Hf(NEt2)4 adsorbed on dried amorphous SiO2, with strained, exposed Si and 1.4 free OH per nm² (non-dissociative adsorption, θ = 0.34 nm⁻²) was studied in r²SCAN+rVV10 (remark: this method missed its lab check; one small patch, and a learned potential made the glass; the surface is metastable, as it has a lower form; at best metastable, as a reacted form is lower in r2SCAN+rVV10), where its adsorption energy (negative if bound) equals -1.64 eV. A C atom (in CH4AlO; bonded to 3 H and Al) of the adsorbed product of the step O-AlMe2* + H2O → O-AlMe(OH)* + CH4 (earlier: AlMe3 monomer binds at O-H and loses Me as CH4) on hydroxylated α-Al2O3 (0001) facet with bridge-bonded OH at a surface concentration of 15.3/nm² (θ = 0.73 nm⁻²) was studied in HSE06 ΔSCF on r²SCAN+rVV10 geometries (remark: not checked against measurements; the product may have lower forms), where its core-level C 1s binding-energy shift (relative to C bonded to 3 H and Al in gaseous AlMe3) equals -2.11 eV. gaseous Mo(CO)(NO) (name: carbonyl(nitrosyl)molybdenum) was studied in ωB97M-V//ωB97X-D3(BJ) (remark: a ground state's spin is unsure; spin-contaminated), where its change in the cation's energy on relaxing from the neutral's geometry equals -0.34 eV and its change in the anion's energy on relaxing from the neutral's geometry equals -0.03 eV. the aqueous-phase reaction [Cu(H2O)6]²⁺ + C3H4N2 → [Cu(C3H4N2)(H2O)4]²⁺ + 2 H2O (ligand, in any protonation state: imidazole) was studied in r²SCAN-D4/SMD//B3LYP-D4 with no outer waters (remark: the same calculation in ωB97M-V/SMD missed its lab check; the method's mean absolute error on like measurements is 8.8 log units), where its log10 of the binding constant at 25 °C equals 6.1.